{"compound": "the reaction CH3CH2CH2CH3* → CH3CH2CH2CH2* + H* on Ru(10-11)", "method": "r2SCAN+rVV10//rev-vdW-DF2", "remark": "not checked against measurements", "ΔE of reaction with adsorbates at infinite separation [eV]": -0.63}
{"compound": "intermetallic LaAg₃Al₂", "space_group": "P6/mmm", "system": "geometry optimized at the r²SCAN level", "method": "r2SCAN + Boltzmann transport with a constant relaxation time", "remark": "this method missed its lab check on Hall coefficients for a constant mean free path", "ordinary R_H at 295 K (H ∥ a, low-field limit, negative if electron-like) [×10⁻¹⁰ m³/C]": 0.063, "weak-field ordinary Hall constant at 295 K for a c-axis field (positive if hole-like) [×10⁻¹⁰ m³/C]": 5.21, "295 K ordinary Hall coeff. (low field, avg. over directions, − for electrons, + for holes) [×10⁻¹⁰ m³/C]": 1.78}
{"compound": "gaseous GaMe2F", "system": "name: fluorodimethylgallium", "method": "binary-encounter-Bethe (BEB) theory on Hartree-Fock orbitals with an ωB97M-V threshold", "remark": "not checked against measurements", "total ionisation cross section σ_ion for 12 eV electrons [Å²]": 0.189, "total ionisation cross section σ_ion for 15 eV electrons [Å²]": 0.615, "total ionisation cross section σ_ion for 20 eV electrons [Å²]": 2.56, "total ionisation cross section σ_ion for 30 eV electrons [Å²]": 5.54, "total ionisation cross section σ_ion for 50 eV electrons [Å²]": 8.33, "total ionisation cross section σ_ion for 70 eV electrons [Å²]": 9.17}
{"compound": "gas-phase electron-impact dissociative ionization e + MoI₄ → MoI₃⁺ + I + 2e", "method": "B2GP-PLYP-D3(BJ)//ωB97X-D3(BJ)", "remark": "not checked against measurements; includes a large, rough spin-orbit shift", "thermochemical threshold E_th(0 K) [eV]": 10.58}
{"compound": "amorphous Ta₂O₅ film surface with an areal OH density of 4.7/nm²", "system": "reaction [C4H9S]* + Ru(tmm)(CO)3 → [C4H9S]Ru(tmm)(CO)2* + CO (Ru(tmm)(CO)3 = tricarbonyl(trimethylenemethane)ruthenium) at a full inhibitor layer of butanethiol (bound by BuSH + OH* → C4H9S* + H2O; 3.1 per nm²), 1.27 nm² slab cell, gas phase at 10 Pa", "method": "transition-state theory on r2SCAN+rVV10", "remark": "not checked against measurements; an unconfirmed saddle; one patch of a glass that a learned potential made; the slab has a lower form; with estimated vibrations", "log10(A / s⁻¹) for the reaction from the adsorbed state at 250 °C": 12.6, "log10 of the forward rate constant from the adsorbed state (s⁻¹) at 250 °C": -5.7}
{"compound": "silicon (100)-(2×1) with a single hydrogen on each dimer atom, after 0.8 H per nm² are replaced by fluorine", "system": "cell area 1.18 nm²", "method": "RPBE//r2SCAN+rVV10", "remark": "r2SCAN+rVV10 missed its lab check on level shifts", "change in the vacuum level from the unmodified surface, with potentials aligned deep in the slab [eV]": 0.18}
{"compound": "anatase phase of TiO₂", "system": "(112) epilayer, biaxial strain -3%, SG C2/c, parent anatase axes, a ≤ b, single domain, T = 0 K, const. strain", "method": "LDA", "remark": "the same calculation in r2SCAN+rVV10 missed its lab check", "average static dielectric constant": 41.0, "static dielectric constant ε_s normal to the film plane": 54.2, "static dielectric tensor component ε_aa": 48.3, "static dielectric constant along b": 48.3, "ε_c(0)": 26.5}
{"compound": "amorphous In-Ga-Zn-O (In:Ga:Zn = 1:1:4)", "system": "Zn atom (bonded to 3 O; to 4 O without the defect; 1.69 Å from the defect) at an O vacancy (charge 0; the missing O was bonded to 1 In and 3 Zn; nearest metals Zn at 1.5 Å, Zn at 1.7 Å, Zn at 1.8 Å, In at 2.3 Å and Zn at 3.3 Å)", "method": "HSE06 on r2SCAN geometries", "remark": "such values missed their lab check; a learned potential made the glass", "electric quadrupole interaction constant C_Q(⁶⁷Zn) [MHz]": 12.6}
{"compound": "amorphous In-Zn mixed oxide with a molar In-to-Zn ratio of 1:3", "system": "O atom (neighbours Zn at 1.88 Å (which has 4 O), Zn at 2.02 Å (5 O), Zn at 2.06 Å (4 O), In at 2.32 Å (4 O); 3.4 Å from the defect) at an O vacancy (charge 0; the missing O was bonded to 1 In and 3 Zn; nearest metals Zn at 1.7 Å, In at 1.9 Å, Zn at 1.9 Å, Zn at 2.2 Å and Zn at 3.0 Å), 1 eV smearing, energy calibration from the experimental ZnO peak position", "method": "LAK with a full core hole on r2SCAN geometries", "remark": "such values missed their lab check; a learned potential made the glass; it may ionize in a larger cell", "O K-edge absorption onset at a cross section of 0.25 Mb [eV]": 531.22, "spectral centroid E_c of the oxygen K-edge absorption in the range 528 to 548 eV [eV]": 538.47, "energy of the 1st of 4 peaks in the oxygen K-edge X-ray absorption spectrum [eV]": 533.2, "hν at the 2nd of 4 O K-edge absorption maxima [eV]": 536.1, "E_peak (O K-edge absorption, peak 3 of 4) [eV]": 538.5, "O K-edge NEXAFS peak position (4th of 4) [eV]": 540.6}
{"compound": "O absorbed interstitially just beneath the CoAl(110) surface with Al/Co termination", "system": "7 O* per cell, areal density 10.3 nm⁻², weakest-binding one moved to its minimum-energy site in the first 2.15 Å under the surface, other O* staying adsorbed", "method": "rev-vdW-DF2", "remark": "metastable, as a structure with another adatom moved lies lower", "max. host atom displacement (combined effect of all O in the cell) [Å]": 1.13, "host-lattice strain energy per cell due to all O atoms [eV]": 3.90}
{"compound": "amorphous In-Ga-Zn-O (In:Ga:Zn = 4:1:1)", "system": "Zn atom (bonded to 4 O; 3.16 Å from the defect) at interstitial H (charge -1; as H on metal; nearest metals In at 1.9 Å, In at 2.2 Å, In at 2.5 Å, In at 2.6 Å and Zn at 3.2 Å)", "method": "LAK on r2SCAN geometries", "remark": "such values missed their lab check; a learned potential made the glass; usually not the lowest form at this charge; includes a lasting rearrangement of the glass", "electric quadrupole interaction constant C_Q(⁶⁷Zn) [MHz]": 7.9}
{"compound": "amorphous In-Ga-Zn-O (In:Ga:Zn = 1:4:1)", "system": "In atom (with a share of the trapped electrons; neighbours O at 2.11, 2.23, 2.27 and 2.46 Å; nearest metal Ga at 2.66 Å; 4.24 Å from the defect) at interstitial H (charge -1; as a hydroxyl; nearest metals Ga at 2.4 Å, Ga at 2.5 Å, Ga at 2.9 Å, In at 3.1 Å and Ga at 3.3 Å)", "method": "LAK on r2SCAN geometries", "remark": "such values missed their lab check, which had only other elements; a learned potential made the glass; metals trap two of the electrons, and in HSE06 such forms are almost never as stable as charge +1", "quadrupole coupling constant C_Q of ¹¹⁵In [MHz]": -444, "quadrupolar asymmetry": 0.17}
{"compound": "O atom transfer from adsorbed MoOCl₂ to the Si-terminated (112) surface of tetragonal MoSi₂, leaving MoCl₂*", "method": "optB88-vdW//rev-vdW-DF2", "remark": "the same calculation in rev-vdW-DF2 missed its lab check", "forward barrier E_a,fwd, referenced to the adsorbed reactant [eV]": 0.28}
{"compound": "homolytic cleavage of the P–S bond in gaseous PS", "method": "CCSD(T)//ωB97X-D3(BJ)", "remark": "not checked against measurements", "D_0 [eV]": 4.33}
{"compound": "the aqueous equilibrium [Ni(HO2)(H2O)5]⁺ + HO2⁻ ⇌ [Ni(HO2)2(H2O)4] + H2O", "system": "ligand, in any protonation state: peroxide", "method": "r2SCAN-D4/SMD//B3LYP-D4 with 12 explicit outer waters", "remark": "the same calculation in ωB97M-V/SMD missed its lab check; the method's mean absolute error on like measurements is 1.9 log units", "log10 of the association constant at 25 °C": 2.5}
{"compound": "P21/c ZrO₂ co-doped with 3.12% La on the cation sublattice and 1.56% F on the anion sublattice", "system": "zero pressure, one Zr₃₁LaO₆₃F SQS", "method": "r2SCAN+rVV10", "crystallographic density [g/cm^3]": 5.848, "effective polar phonon frequency [cm^-1]": 341}
{"compound": "a-Ga₂O₃", "system": "Ga atom (bonded to 5 O; 3.70 Å from the defect) at interstitial H (charge -1; as H on metal; nearest metals Ga at 1.6 Å, Ga at 2.1 Å, Ga at 2.8 Å, Ga at 2.8 Å and Ga at 3.5 Å)", "method": "HSE06 on r2SCAN geometries", "remark": "such values missed their lab check; a learned potential made the glass; usually not the lowest form at this charge", "⁷¹Ga quadrupole coupling C_Q (eQV_zz/h) [MHz]": -24.9}
{"compound": "interstitial H in amorphous In-Ga-Zn oxide (In:Ga:Zn = 4:2:3)", "system": "168-atom sample no. 3, Fermi level at the conduction band minimum, against ½H2", "method": "HISS", "remark": "a learned potential made the glass; the activation energy is too high, to judge by measurements; corrected for the glass's own relaxation", "ΔE_f(min) + ΔE_m(long-range) for charge state +1 [eV]": 0.49}
{"compound": "gas-phase dissociative electron attachment e⁻ + SiH(NHtBu)2 → Si(NHtBu)2 + H⁻", "method": "ωB97M-V//ωB97X-D3(BJ)", "remark": "not checked against measurements", "thermochemical threshold E_th(0 K) [eV]": 0.82}
{"compound": "rutile O₂Sn", "space_group": "P4₂/mnm", "system": "pair made of a fluorine-on-oxygen substitution and the tin vacancy (FO–VSn), charge -2, spin 1/2, about C1 symmetry, nucleus: Sn with 6 O at 2.02 to 2.08 Å, 2.07 Å from the atom with the most spin", "method": "DD-PBE0 on HSE06 geometries", "∫(ρ↑ − ρ↓) dV over the atom's Voronoi cell [electrons]": -0.006}
{"compound": "gas-phase dissociation SiMe(OEt)2 → Si(OEt)2 + CH3", "method": "r2SCAN-D4//ωB97X-D3(BJ)", "remark": "not checked against measurements", "D_0 [eV]": 1.80}
{"compound": "isolated neutral Y–Mo atom pair", "system": "lowest-energy electronic solution found, head-on encounter, energy as E_CM", "method": "scalar-relativistic ωB97M-V", "remark": "not checked against measurements", "distance of closest approach r_0 at E = 1 eV [Å]": 1.856, "distance of closest approach r_0 at E = 3 eV [Å]": 1.755, "distance of closest approach r_0 at E = 10 eV [Å]": 1.583, "distance of closest approach r_0 at E = 30 eV [Å]": 1.386, "distance of closest approach r_0 at E = 100 eV [Å]": 1.139, "distance of closest approach r_0 at E = 300 eV [Å]": 0.907}
{"compound": "CH₃NCH on Si-terminated NbSi₂(101̄2)", "method": "rev-vdW-DF2", "remark": "this method missed its lab check", "formation energy referenced to gas-phase CH₄, NH₃ and H₂ [eV]": 1.61}
{"compound": "InAs", "space_group": "F-43m", "system": "antiphase boundary on (110), after sliding sideways from the ideal structure, with 2×10²⁰ free holes per cm³", "method": "HSE06 on r2SCAN geometries", "remark": "not checked against measurements; the cell has little or no gap", "fault energy per unit area [mJ/m²]": 405}
{"compound": "amorphous In-Ga-Zn oxide (In:Ga:Zn = 1:1:2)", "system": "In atom (bonded to 6 O; 3.74 Å from the defect) at an O vacancy (charge +2; the missing O was bonded to 1 In, 1 Ga and 2 Zn; nearest metals Zn at 2.4 Å, Zn at 2.4 Å, Ga at 2.6 Å, Zn at 3.3 Å and Ga at 3.4 Å)", "method": "r²SCAN", "remark": "not checked against measurements; a learned potential made the glass; includes a lasting rearrangement of the glass; without the cell's charged background, about 0.2 eV higher per unit of positive charge; with the core hole its sign may differ", "initial-state chemical shift of the In 1s binding energy from its mean in the defect-free film [eV]": -0.27, "initial-state chemical shift of the In 1s XPS binding energy from the same atom's defect-free value [eV]": -0.02}
{"compound": "elementary step CHOH* → HCO* + H* at the Al/Ir-terminated (110) surface of IrAl", "method": "rev-vdW-DF2", "remark": "not checked against measurements", "ΔE of reaction with adsorbates at infinite separation [eV]": -0.62}
{"compound": "single Ta adatom on bare θ-TaN(0001), ending in Ta", "method": "transition-state theory on r2SCAN+rVV10 with rev-vdW-DF2's prefactor", "remark": "this method missed its lab check on barriers; the program warned about an electronic state; the slab's magnetism may be an artefact", "adatom hop rate per path along the easy diffusion direction at 25 °C [s⁻¹]": 2e+08, "adatom hop rate per path along the easy diffusion direction at 100 °C [s⁻¹]": 1.2e+09, "adatom hop rate per path along the easy diffusion direction at 250 °C [s⁻¹]": 9.1e+09, "adatom hop rate per path along the easy diffusion direction at 400 °C [s⁻¹]": 2.8e+10}
{"compound": "polar o-phase (Pca21) HfO₂ (110) film with 8 layers of metal ions and vacuum on both sides", "system": "polar direction c, strained -3% along both in-plane directions, no surface passivation", "method": "r2SCAN+rVV10", "remark": "not checked against measurements; it may have no barrier to the lower form; only metastable", "tensile (+) or compressive (−) surface stress along the cell's 4.89 Å axis [N/m]": -3.70, "surface stress component perpendicular to the 4.89 Å axis (positive in tension) [N/m]": 0.95, "surface shear stress magnitude along the 4.89 Å cell vector [N/m]": 0.01}
{"compound": "Mg-doped wurtzite BeO with Mg on 25% of cation sites", "system": "zero pressure, one Be₃₆Mg₁₂O₄₈ SQS", "method": "r²SCAN", "remark": "not checked against measurements", "cell length a [Å]": 2.849, "lattice parameter c [Å]": 4.512}
{"compound": "HfO₂ (amorphous) contacted on both sides by Ti₃AlC(001)", "system": "model's 3 Al atoms bonded to eight Ti and one O in the electrode in a stack", "method": "PBEsol on r2SCAN geometries", "remark": "atoms' shifts narrowly missed their lab check; one small model of the interface; the stack's own moments are left out; the frozen core made Al's shifts 12% off in test molecules", "mean initial-state Al 2p CLS relative to the average BE in the electrode interior [eV]": 0.48, "lower end of the range of initial-state Al 2p XPS shifts relative to the mean line within the electrode [eV]": 0.35, "upper end of the range of initial-state Al 2p XPS shifts relative to the mean line within the electrode [eV]": 0.59}
{"compound": "gaseous WF5(NHtBu)", "system": "name: (tert-butylamido)pentafluorotungsten", "method": "r2SCAN-D4//ωB97X-D3(BJ)", "remark": "not checked against measurements; the ion is at best metastable", "AIE [eV]": 9.09}
{"compound": "amorphous In-Ga-Zn oxide (In:Ga:Zn = 5:1:3)", "system": "O atom (bonded to 2 In and 1 Ga; 1.57 Å from the defect) at interstitial H (charge -1; as a hydroxyl; nearest metals Zn at 2.5 Å, Zn at 2.6 Å, Zn at 2.6 Å, In at 2.9 Å and In at 2.9 Å)", "method": "LAK on r2SCAN geometries", "remark": "such values missed their lab check; a learned potential made the glass; metals trap two of the electrons, and in HSE06 such forms are almost never as stable as charge +1; includes a lasting rearrangement of the glass; the sign means little, as η is near 1", "oxygen-17 quadrupolar coupling C_Q [MHz]": -3.25}